Simulation summary

Compound  Space group  System  Method  Result
Zn2GaAl3O8  Cm  -1.5% equibiaxial strain in (010)  DFT-LDA  distance from gallium to the furthest atom in its first coordination sphere 1.985 Å; strain component in the direction normal to (010) 1.612 %
Ti4CN3  C2/m  +0.8% uniaxial deformation along [100]  DFT (PBEsol)  distance from carbon to the furthest atom in its first coordination sphere 2.110 Å; ⟨ε⊥⟩ -0.183 %